ZnCdAsCl in #160, neutral Zn vacancy defect, vs. pure elements, 28 atoms/cell by DFT-LDA (remark: doubtful: it includes the strain energy of another functional's geometry) -> defect formation energy 1.84 eV
ordered Zr0.5Ti0.5N in #166, neutral interstitial H, vs. pure elements, 32 atoms/cell by revTPSS (remark: doubtful: it includes the strain energy of another functional's geometry) -> defect formation energy 1.69 eV
K2TiF6 (potassium titanium fluoride) in #164, neutral K vacancy defect, vs. pure elements, 27 atoms/cell by SevenNet-l3i5 (machine-learned potential) -> defect formation energy 5.45 eV
Si2CGe in P3m1, neutral Si-on-Ge antisite (site 1 of 3), 36-atom cell, from the pure elements by revPBE (remark: doubtful: it includes the strain energy of another functional's geometry) -> defect formation energy -0.43 eV